DFT results

We ran r2SCAN on W2InCuO8 [C2/c] and found that its magnetization M is 0.0 Bohr magnetons per atom.
We ran r2SCAN+rVV10 on ZrGeTe3 [Pnma] and found that its density ρ is 5.69 g/cm^3, its E_hull (compound itself excluded from the hull) is 57 meV/atom and its cohesive energy is 4.11 eV per atom.